Calculated properties

Calculations on substitutional Ge on the Si site (site 3 of 3) in calcium rhodium platinum silicide (Ca2RhPt3Si4) (space group C222) (1 in 12) with DFT (PBEsol) yield a substitution energy E_sub of 0.46 eV.